Computed values

r2SCAN0 run on ordered Hf0.25Zr0.25Ti0.5O2 (space group #3) finished: computed smallest direct gap = 5.442 eV
DFT-LDA run on AgBr (space group #225), constrained to the AgCl lattice finished: computed smallest direct gap = 2.829 eV [observed: unstrained AgBr (phase not stated): smallest direct gap = 4.44 eV (4.2 K, exciton peak plus binding energy, optical absorption)]